Simulation summary

Q: What does r2SCAN give for triclinic Bi₆O₅F₈ (P1)?
A: The average Bader charge of Bi is 2.11 e, the average Bader charge of O is -1.25 e and the average Bader charge of F is -0.80 e.